Calculated properties

Compound; Symmetry; Method; E_f [eV per atom]; measured
rhombohedral cadmium telluride (CdTe); R-3m; r2SCAN+rVV10; -0.4; CdTe (ZnS type, F-43m): formation enthalpy -24.33 kcal/mol (298 K)